DFT results

Calculations on an ordered monolayer of the thiol C6H6S (R-SH → RS* + ½ H2, R = phenyl) on bare Nb(110) surface (molecular coverage 4.34 nm⁻², 2 per periodic cell) with rev-vdW-DF2 (remark: this kind of calculation missed its lab check; such changes were mostly too negative) yield a change in work function on coating of -1.85 eV.